crystal; system; theory; remark; result
amorphous SiO₂ with a free OH density of 1.4 nm⁻²; etch step (*O)3Si(OH) + HF(g) + HF(g) → (*O)3SiF + HF(g) + H2O(g) (HF replacing OH, with a second HF as the proton's relay), Si site with initial Si-O bond lengths of 1.62, 1.64, 1.64 and 1.66 Å, cleavage of the 1.62 Å bond, 1.45 nm² surface cell; r2SCAN+rVV10; "not checked against measurements; one patch of a glass that a learned potential made; one site of one small amorphous model; the surface is metastable, as it has a lower form"; co-adsorption energy of the two reactant molecules (negative if bound) -1.38 eV
one-SH-one-H-per-dimer Ge(100)-(2×1) with all SH on the same side of the row; etch step (*Ge)2(*GeH)Ge(SH) + H2O(g) + H2O(g) → (*Ge)(*GeH)Ge(OH)(SH) + *GeH + H2O(g) (H2O breaking the Ge-Ge back bond, with a second H2O as the proton's relay), Ge site with initial Ge–S 2.26 Å and Ge–Ge 2.45/2.46/2.50 Å, 1.28 nm² cell; RPBE//r2SCAN+rVV10; not checked against measurements; "co-adsorption energy of both molecules before reaction (negative if bound) -0.14 eV; ΔE (separated reactants → separated products) 1.20 eV; energy of reaction at the most favorable site found, from isolated reactants to desorbed products 1.08 eV; energy change from the separated reactants to the products as adsorbed, desorption not included 1.19 eV"
β-Si₃N₄(0001) with 6.0 × 10¹⁴ NH₂/cm² and 6.0 × 10¹⁴ NH/cm²; "etch step (*N)2(*NH)TiF + HF(g) + H2O(g) → (*N)2TiF2···*NH2 + H2O(g) (HF adding across the Ti-N back bond (to *NH), with H2O as the proton's relay; Ti in place of the reacting Si atom), lateral cell size: 1.50 nm²"; HSE06-D3(BJ)//r2SCAN+rVV10 with a CCSD(T) cluster correction; not checked against measurements; co-adsorption energy of the two reactant molecules (negative if bound) -1.39 eV